Computed values

Task: estimate the DFT-r2SCAN result for a (101) slab of NbBe12 (I4/mmm) (terminated by half a layer of Be, with Be and 4 Be beneath).
Answer: vacuum work function 4.76 eV

Q: What does DFT-r2SCAN give for the aluminum–hafnium anti-site defect pair in CrB-type HfAl (charge: 0)?
A: The total energy change on exchanging the positions of two nearby atoms is 2.24 eV.

Q: What does DFT-r2SCAN give for the (010) surface of YCuZn (C2/m) (ending in YCuZn over YCuZn)?
A: The vacuum work function is 3.74 eV.

Q: What does r2SCAN with HSE06 band edges give for a lithium-site vacancy in lithium metagermanate (Cmc21) (defect formation energy minimized over growth conditions) (remark: further charges may be stable)?
A: The formation energy E_f of the defect with charge +1 for a Fermi level at the top of the valence band is 2.20 eV, the formation energy E_f of the defect with charge 0 for a Fermi level at the top of the valence band is 2.13 eV and the formation energy E_f of the defect with charge -1 for a Fermi level at the top of the valence band is 4.29 eV.

Q: What does r2SCAN+rVV10 with HSE06 band edges give for an antimony-site vacancy in SbS2 (C2/m) (remark: further charges may be stable)?
A: The charge-state transition level (0/-) referenced to the VBM is 0.16 eV and the charge-state transition level (0/-) under the CBM is 1.19 eV.

Q: What does DFT-r2SCAN give for a (011) slab of LaYNiPd (Amm2) (La-terminated, with Ni beneath and, on the other side, Y-terminated, with Pd beneath)?
A: The mean surface energy γ is 1.20 J m⁻² and the average tensile surface stress (τ_11 + τ_22)/2 is 1.6 N/m.

Task: estimate the DFT-HSE06 result for a (101) slab of Ba8Bi4OF2 (I4/mmm) (BaO-terminated, with Ba beneath, from the bulk band edges).
Answer: CBM depth below vacuum 1.41 eV

Q: What does r2SCAN+rVV10 give for a (111) slab of C9H9ClCuN5 (P-1) (H-terminated, with CHCl beneath)?
A: The surface formation energy is 0.15 J m⁻².

Task: estimate the r2SCAN+U result for the (001) surface of Th2S3-type Ti2O3 (Pnma) (ending in TiO over O).
Answer: surface formation energy 2.02 J m⁻²

Task: estimate the r2SCAN with HSE06 band edges result for substitutional nitrogen on the arsenic site in boron subarsenide (R-3m) (defect formation energy minimized over growth conditions).
Answer: formation energy (E_F = E_g/2) 2.50 eV

Task: estimate the r2SCAN+rVV10 with HSE06 band edges result for substitutional carbon on the phosphorus site in HgIn4P4S (R3m) (Wyckoff site 3a, (x, y, z) = (0, 0, 0.25), atomic chemical potentials minimizing the defect formation energy).
Answer: formation energy (E_F = E_g/2) 3.02 eV

Task: estimate the DFT-HSE06 result for substitutional sulfur on the nitrogen site in wurtzite gallium(III) nitride (remark: shallow levels aren't counted).
Answer: only stable charge state 1 e

Task: estimate the r2SCAN+rVV10 result for a (10-1) slab of Y4AsTe2Se (P2/m) (Y-terminated, with AsTe beneath).
Answer: vacuum work function 3.06 eV

Q: What does r2SCAN with HSE06 band edges give for substitutional fluorine on the oxygen site in Au3ScO6 (P-1) (2i site at (0.24, 0.69, 0.15))?
A: The photoluminescence linewidth at room temperature for recombination of a valence-band hole with the defect in charge state 0 is 0.40 eV.

Q: What does r2SCAN with HSE06 band edges give for substitutional fluorine on the bromine site in Cu3P4S3Br3 (Pnma) (8d site (0.2, 0.05, 0.84), in equilibrium with the host's decomposition products)?
A: The formation energy E_f of the defect with charge 0 for a Fermi level at the top of the valence band is 1.53 eV and the formation energy E_f of the defect with charge -1 for a Fermi level at the top of the valence band is 4.35 eV.

Q: What does r2SCAN+rVV10 with HSE06 band edges give for substitutional oxygen on the tellurium site in pyrite-type magnesium ditelluride?
A: The charge-state transition level (0/-) referenced to the VBM is 0.39 eV, the charge-state transition level (0/-) under the CBM is 1.43 eV, the charge-state transition level (-/2-) referenced to the VBM is 0.88 eV and the charge-state transition level (-/2-) under the CBM is 0.94 eV.

Task: estimate the r2SCAN+rVV10 with HSE06 band edges result for Mg on In's site in Zn3In2Se6 (R3) (site 3a at 0 0 0.16, in the growth that favours it most) (remark: further charges may be stable).
Answer: formation energy E_f of the defect with charge 0 for a Fermi level at the top of the valence band 0.95 eV and formation energy E_f of the defect with charge -1 for a Fermi level at the top of the valence band 1.36 eV

Task: estimate the DFT-r2SCAN result for a (001) slab of V3Te4 (C2/m) (Te-terminated, with VTe beneath).
Answer: surface formation energy 0.25 J m⁻²

Q: What does r2SCAN+rVV10 with HSE06 band edges give for Ba vacancy in BaGa2Se4 (Cccm) (remark: further charges may be stable)?
A: The full width at half maximum of the emission band at room temperature for electron capture at charge -1 is 0.31 eV.

Task: estimate the r2SCAN with HSE06 band edges result for phosphorus on the arsenic site in BeSnAsP (I212121) (defect formation energy minimized over growth conditions).
Answer: formation energy E_f of the defect with charge 0 for a Fermi level at the top of the valence band -0.03 eV

Task: estimate the r2SCAN with HSE06 band edges result for C on O's site in Li2Ti6O13 (C2/m) (site 4i at 0.3 0 0.57, in the growth that favours it most) (remark: further charges may be stable).
Answer: formation energy E_f of the defect with charge -2 for a Fermi level at the top of the valence band 10.40 eV

Task: estimate the DFT-r2SCAN result for SrSiN2 (P21/c).
Answer: nearest-neighbour Si–N distance 1.71 angstrom and nearest-neighbour Sr–N distance 2.58 angstrom

Q: What does DFT-r2SCAN give for a (100) slab of CaHfPt2 (P4/mmm) (terminated by half a layer of Pt, with CaHf beneath)?
A: The mean in-plane tensile surface stress is 0.8 N/m.

Task: estimate the DFT-HSE06 result for the complex formed by substitutional tantalum on the tin site and substitutional gallium on the tin site in cassiterite (stannic oxide).
Answer: pairing energy (Fermi level at the valence band maximum, isolated defects minus complex) -0.16 eV, pairing energy (Fermi level in the middle of the gap, isolated defects minus complex) 0.55 eV, pairing energy (Fermi level at the conduction band minimum, isolated defects minus complex) 0.55 eV and pairing energy (neutral pair from neutral constituents, isolated defects minus complex) 2.70 eV